## B1 beryllium oxide
a search for surface states (r2SCAN) results
remark: a learned potential puts a cut that couldn't be used 0.48 J/m² lower; the crystal distorts in a learned potential
calculated reach of filled surface states into the gap: 0.20 eV